Calculated properties

Task: estimate the r²SCAN+rVV10 result for zinc-blende beryllium selenide (face: (1 1 0)).
Answer: surface energy γ of the (110) face with its energetically favored termination 0.72 J/m^2